Simulation summary

AM05 run on LiAlO2 (R-3m) (remark: doubtful: it includes the strain energy of another functional's geometry) finished: formation energy per atom = -2.53 eV/atom [lab value: LiAlO2 (phase not stated): formation enthalpy = -284.5 kcal/mol, or -3.084 eV/atom]